Simulation summary

Calculations on BiCdS2Br (C2/m) with HSE06 yield a calculated smallest direct gap of 2.61 eV and a calculated band gap with SOC of 2.19 eV.